Simulation summary

PBEsol run on In7P2As2Sb3 (Cm), Ge on the As site (Ge_As) (site 2 of 2), on 1 of 6 sublattice sites finished: substitution energy = 0.94 eV
LDA run on Ba2Zn7Al (P-4m2) (remark: doubtful: it includes the strain energy of another functional's geometry) finished: formation energy = -0.15 eV/atom
PBEsol run on Mg2C3 (C2/m), (1 0 0) surface plane, 4.7 Å thick layer finished: electron affinity = 2.86 eV
MACE-MPA-0 (machine-learned potential) run on ordered In0.4Ga0.2Al0.4N (I-4m2), neutral N vacancy (V_N) (next to 2 Al and 2 Ga), vs. pure elements, 50 atoms/cell finished: formation energy = 3.90 eV
PBEsol run on Y3Si2 (P4/mbm), La on the Y site (La_Y) (4-fold site), on 1 of 18 sublattice sites finished: substitution energy = 0.69 eV
vdW-DF3-opt1 run on SrAgCu2Sb2 (P-3m1) finished: density of states within about 0.4 eV of the Fermi level = 0.400 states/eV per atom
r2SCAN+rVV10 run on σ-Ni2P2O7, (0 1 0) surface plane, 9.8 Å thick layer (remark: not the ground state) finished: ionization potential = 7.03 eV
HSE06 run on Co5Te6 (R-3) (remark: doubtful: a missing or small moment may come from starting with too little spin, or none) finished: formation energy = -0.02 eV/atom
r2SCAN+rVV10 run on Zr2NiSi3 (Fmmm), neutral Ni antisite on the Si site (Ni_Si) (site 2 of 2), periodic cell with 24 atoms finished: density of states within about 0.4 eV of the Fermi level = 0.409 states/eV per atom
SevenNet-0+D3(BJ) (machine-learned potential) run on Ta2SbO7F (Cmmm) finished: formation energy = -2.47 eV/atom
r2SCAN run on TiPd4Al3 (R-3m), Zn on the Al site (Zn_Al) (site 1 of 2), on 1 of 12 sublattice sites finished: substitution energy = 0.56 eV
PET-OMat-S (machine-learned potential) run on Zr2AuGe2 (P4/mbm) finished: volume = 18.7 Å³/atom
MACE-MPA-0 (machine-learned potential) run on ordered Ge0.125Si0.875 (P1), P on the Si site (P_Si) (site 6 of 14), on 1 of 28 sublattice sites finished: substitution energy = -0.08 eV
r2SCAN run on Ba3Ga2Si4 (C2/m), Sn on the Ga site (Sn_Ga), on 1 of 6 sublattice sites finished: density of states within about 0.4 eV of the Fermi level = 0.405 states/eV per atom
SevenNet-0 (machine-learned potential) run on Mg4La2RhAg (Amm2), neutral Mg vacancy (next to 2 Ag, 5 La, 4 Mg and 1 Rh), 32-atom cell, from the pure elements finished: formation energy = 1.04 eV
LDA run on PdNiSn (P21/m) finished: calculated band gap = 0.00 eV
r2SCAN run on YScGa (P4/nmm) finished: density of states within about 0.4 eV of the Fermi level = 1.056 states/eV per atom
r2SCAN+SOC run on ZrAu2Al2 (P4/nmm), (1 0 0) surface plane, 4.1 Å thick layer finished: work function = 4.26 eV
BEEF-vdW run on MnAu8Cu2 (C2/m), (001) surface, 12.1 Å film finished: magnetic moment = 0.38 μB/atom
LDA run on LuLaO2 (R-3m), neutral La vacancy (V_La), periodic cell with 28 atoms finished: density of states within about 0.4 eV of the Fermi level = 0.303 states/eV per atom
PBEsol run on TlCl (Fm-3m), Pb substituting for Tl, 1 in 16 finished: calculated widest gap near the Fermi level = 1.899 eV, calculated gap between filled and empty levels = 0.000 eV [lab value: undoped TlCl (cubic, Pm-3m): band gap = 3.2 eV]
DD-r2SCANH run on Zr3PbO8 (I-42m) finished: calculated widest gap near the Fermi level = 4.351 eV, calculated gap between filled and empty levels = 4.351 eV
r2SCAN run on Ca4La2As3O2 (I4/mmm), (101) surface, 13.3 Å film finished: mean distance to the nearest neighbour = 2.541 Å, distance between the film's outermost nuclei = 13.02 Å, shortest distance between two atoms = 2.276 Å
PBEsol run on Si2Te3, Al on the Si site (Al_Si) (4-fold site) in a sheet, on 1 of 16 sublattice sites finished: work function = 4.59 eV
PBEsol run on SrScP (P4/nmm) finished: lowest optical phonon at the zone centre (negative if imaginary) = 73.48 cm⁻¹
PBEsol run on Cu6InSi (Pmm2), neutral Cu vacancy (V_Cu) (site 3 of 4), periodic cell with 32 atoms finished: density of states within about 0.4 eV of the Fermi level = 0.306 states/eV per atom
PET-MAD-S 1.6 (machine-learned potential) run on Ti2PBi (P63/mmc) finished: elastic constant C44 = 93.01 GPa, Poisson's ratio (Hill average) = 0.234, longitudinal speed of sound in a polycrystal = 5.189 km/s, transverse speed of sound in a polycrystal = 3.060 km/s, elastic Debye temperature = 380.6 K
PET-OMat-S (machine-learned potential) run on Hf2CoGe2 (Cmmm), Ir on the Co site (Ir_Co), on 1 of 6 sublattice sites finished: substitution energy = -0.77 eV
r2SCAN+D3(BJ) run on Ra2LaOsO6 (Fm-3m), neutral Ra vacancy (V_Ra), periodic cell with 30 atoms (remark: not the ground state) finished: net spin moment of the cell = 7 μB, largest spin moment on one atom = 1.407 μB
PBEsol run on Ba2NiO4 (I4/mmm), (001) surface, 19.3 Å film finished: surface energy = 0.28 J/m2
HSEsol+SOC run on Sc6Te5 (C2/m) finished: volume = 24.7 Å³/atom
HSE06 run on WCo3Al2 (P4/mmm), (110) surface, 3.9 Å film (remark: doubtful) finished: work function = 4.62 eV